Task: estimate the PBEsol result for trigonal BaB₂H₂ [P3̄m1].
Answer: density 4.904 g/cm³, mean distance to the nearest neighbour 1.450 Å, lattice constant a 3.690 Å, lattice constant c 4.623 Å and mean distance from the B site to its first shell of neighbours 1.228 Å

Task: estimate the PBEsol result for rhombohedral InBP₂ [R3m].
Answer: density 4.361 g/cm³, mean distance to the nearest neighbour 2.118 Å, lattice constant a 3.628 Å, lattice constant c 18.80 Å and mean distance from the B site to its 4 nearest neighbours 2.115 Å